Crystal & System & Method & Remark & Result \\
\hline
Pd(111) with one Pd atom 4.5 Å below the surface replaced by Sb & - & BEEF-vdW on rescaled rev-vdW-DF2 geometries & the same calculation in rev-vdW-DF2 missed its lab check on pure metals & substitution energy (Sb taken from gaseous SbH3 minus 3/2 H2, Pd returned to solid Pd) -3.37 eV \\
Ir substituting for one Si atom at a depth of 0.6 Å in Si-terminated C54 TiSi$_2$(111) & unit cell with a < b < c, Ir leaves the site during geometry optimization & RPBE on rescaled rev-vdW-DF2 geometries & the same calculation in rev-vdW-DF2 missed its lab check on pure metals; the clean surface is partly reconstructed; metastable, as a structure with a displaced host atom lies lower & substitution energy (Ir taken from solid Ir, Si returned to solid Si) 0.29 eV; segregation energy (from the like site 4.4 Å deep, negative if this site is favored) -0.15 eV \\
Ni in place of one Si atom 3.0 Å below the Si-terminated NiSi2(111) surface & - & rev-vdW-DF2 & this method missed its lab check on pure metals & substitution energy (Ni taken from ferromagnetic solid Ni, Si returned to solid Si) -0.22 eV; segregation energy (from the like site 4.6 Å deep, negative if this site is favored) 0.24 eV \\
substitutional hafnium on an tantalum site in a-Ta$_2$N & mean of the per-site values & PBEsol on r2SCAN geometries & not checked against measurements; a learned potential made the glass & substitution energy (against bulk Hf and bulk Ta) -0.53 eV \\
one Ti atom in W(100) (substitutional site, top surface layer) & - & rev-vdW-DF2 & this method missed its lab check on pure metals & substitution energy (Ti taken from solid Ti, W returned to solid W) -1.37 eV; segregation energy (from the like site 4.6 Å deep, negative if this site is favored) -0.90 eV \\
one Ru solute atom at a substitutional site 1.9 Å under the FM Co(0001) surface & - & rev-vdW-DF2 & this method missed its lab check on pure metals & substitution energy (Ru taken from solid Ru, Co returned to ferromagnetic solid Co) 0.86 eV; segregation energy (from the like site 4.0 Å deep, negative if this site is favored) 0.08 eV \\
substitutional As at the Ta site 4.2 Å below the Si-terminated TaSi$_2$(10-12) surface & - & BEEF-vdW on rescaled rev-vdW-DF2 geometries & the same calculation in rev-vdW-DF2 missed its lab check on pure metals; metastable, as a structure with a displaced host atom lies lower & substitution energy (As taken from gaseous AsH3 minus 3/2 H2, Ta returned to solid Ta) 3.71 eV \\
substitutional Ti at a lattice site 0.8 Å below the stepped Ru(10-15) surface & - & rev-vdW-DF2 & this method missed its lab check on pure metals & substitution energy (Ti taken from solid Ti, Ru returned to solid Ru) -1.65 eV; segregation energy (from the like site 3.9 Å deep, negative if this site is favored) -0.43 eV \\
N_Ni defect 0.2 Å beneath the Al/Ni-terminated (110) surface of NiAl & N does not stay on-site when relaxed & r2SCAN+rVV10 on rescaled rev-vdW-DF2 geometries & the same calculation in rev-vdW-DF2 missed its lab check on pure metals & substitution energy (N taken from gaseous NH3 minus 3/2 H2, Ni returned to ferromagnetic solid Ni) 1.42 eV; segregation energy (from the like site 4.2 Å deep, negative if this site is favored) -0.94 eV \\
single Sn_Al defect 4.0 Å beneath the Al-terminated Al$_3$Ti(110) surface & - & r2SCAN+rVV10 on rescaled rev-vdW-DF2 geometries & the same calculation in rev-vdW-DF2 missed its lab check on pure metals & substitution energy (Sn taken from solid α-Sn, Al returned to solid Al) 0.59 eV \\
C_Co defect 2.1 Å beneath the Al/Co-terminated (110) surface of CoAl & C does not stay on-site when relaxed & RPBE on rescaled rev-vdW-DF2 geometries & the same calculation in rev-vdW-DF2 missed its lab check on pure metals & substitution energy (C taken from gaseous CH4 minus 2 H2, Co returned to ferromagnetic solid Co) 3.87 eV; segregation energy (from the like site 4.1 Å deep, negative if this site is favored) -1.67 eV \\
Sb in place of one Si atom 0.4 Å below the Si-terminated ZrSi2(021) surface & axes c < a < b & r2SCAN+rVV10 on rescaled rev-vdW-DF2 geometries & the same calculation in rev-vdW-DF2 missed its lab check on pure metals & substitution energy (Sb taken from gaseous SbH3 minus 3/2 H2, Si returned to solid Si) -2.44 eV; segregation energy (from the like site 5.3 Å deep, negative if this site is favored) -1.50 eV \\
H_Sc defect 0.2 Å beneath the Al/Sc-terminated (111) surface of Al$_3$Sc & H sits at the side of the vacancy, whose formation is included & RPBE on rescaled rev-vdW-DF2 geometries & the same calculation in rev-vdW-DF2 missed its lab check on pure metals & substitution energy (H taken from gaseous ½ H2, Sc returned to solid Sc) 2.26 eV; segregation energy (from the like site 4.9 Å deep, negative if this site is favored) -0.62 eV \\
single Sn_Al defect 2.3 Å beneath the Al-terminated (001) surface of θ-CuAl$_2$ & - & BEEF-vdW on rescaled rev-vdW-DF2 geometries & the same calculation in rev-vdW-DF2 missed its lab check on pure metals & substitution energy (Sn taken from solid α-Sn, Al returned to solid Al) 0.85 eV; segregation energy (from the like site 4.7 Å deep, negative if this site is favored) 0.05 eV \\
Rh(110) with one Rh atom 4.0 Å below the surface replaced by Zn & - & BEEF-vdW on rescaled rev-vdW-DF2 geometries & the same calculation in rev-vdW-DF2 missed its lab check on pure metals; run without spin, though it may be magnetic & substitution energy (Zn taken from solid Zn, Rh returned to solid Rh) -0.60 eV; segregation energy (from the like site 5.2 Å deep, negative if this site is favored) -0.02 eV \\
As in place of one Al atom in the top plane of the Al-terminated RuAl(100) surface & - & r2SCAN+rVV10 on rescaled rev-vdW-DF2 geometries & the same calculation in rev-vdW-DF2 missed its lab check on pure metals & substitution energy (As taken from gaseous AsH3 minus 3/2 H2, Al returned to solid Al) -0.44 eV; segregation energy (from the like site 5.8 Å deep, negative if this site is favored) -0.38 eV \\
nitrogen substituted for one silicon atom 4.2 Å beneath the silicon-terminated (011) surface of RhSi with the MnP-type structure & c > a > b cell setting, N does not stay on the site when relaxed & rev-vdW-DF2 & this method missed its lab check on pure metals & substitution energy (N taken from gaseous NH3 minus 3/2 H2, Si returned to solid Si) 4.64 eV \\
Cu in place of one Si atom 1.5 Å below the Si-terminated CoSi2(111) surface & Cu relaxes off the site & rev-vdW-DF2 & this method missed its lab check on pure metals; the thin clean slab is slightly more stable with its upper planes slid & substitution energy (Cu taken from solid Cu, Si returned to solid Si) 1.17 eV; segregation energy (from the like site 6.1 Å deep, negative if this site is favored) -0.06 eV \\
single Ta_Al defect 5.3 Å beneath the Al-terminated Al$_3$Ta(110) surface & - & rev-vdW-DF2 & this method missed its lab check on pure metals & substitution energy (Ta taken from solid Ta, Al returned to solid Al) 1.41 eV \\
Cu_Ni defect 0.5 Å beneath the Ni/Si-terminated (111) surface of NiSi & indices refer to a cell with b < a < c & r2SCAN+rVV10 on rescaled rev-vdW-DF2 geometries & the same calculation in rev-vdW-DF2 missed its lab check on pure metals & substitution energy (Cu taken from solid Cu, Ni returned to ferromagnetic solid Ni) 0.71 eV; segregation energy (from the like site 4.0 Å deep, negative if this site is favored) -0.58 eV \\
substitutional copper on an tungsten site in a-W$_{50}$Si$_{20}$N$_{30}$ & mean of the per-site values & PBEsol on r2SCAN geometries & not checked against measurements; a learned potential made the glass; the glass settled further at some sites & substitution energy (against bulk Cu and bulk W) 1.13 eV \\
substitutional Mo at the Si site 5.4 Å below the Sc-terminated ScSi(010) surface & axes c < a < b & RPBE on rescaled rev-vdW-DF2 geometries & the same calculation in rev-vdW-DF2 missed its lab check on pure metals & substitution energy (Mo taken from solid Mo, Si returned to solid Si) 3.09 eV \\
substitutional germanium on an titanium site in a-TiN & mean of the per-site values & RPBE on r2SCAN geometries & not checked against measurements; a learned potential made the glass & substitution energy (against bulk Ge and bulk Ti) 3.95 eV \\
substitutional Cu at a lattice site 0.7 Å below the stepped Mo(321) surface & - & rev-vdW-DF2 & this method missed its lab check on pure metals & substitution energy (Cu taken from solid Cu, Mo returned to solid Mo) 0.23 eV; segregation energy (from the like site 4.0 Å deep, negative if this site is favored) -0.84 eV \\